Simulation summary

[r2SCAN] PrAg2Zn3 (#191): density = 8.15 g cm⁻³, energy above the lowest-energy combination of other phases = -1 meV per atom, total DOS at the Fermi energy = 0.44 per eV per atom
[HSE06] Ho3GaO6 (#36) (remark: 4f levels left out): calculated band gap Eg = 5.3 eV
[the study of a defect (r2SCAN, against HSE06's band edges)] ordered Zr0.75Ti0.25O2 (#121), nickel interstitial: E_f(defect) at EF = (EV + EC)/2 for the most favorable chemical potentials = 1.29 eV, formation energy of the interstitial with the Fermi level at midgap, referenced to the pure element = 1.29 eV
[r2SCAN] C15 CaPd2(111) surface: work function = 2.8 eV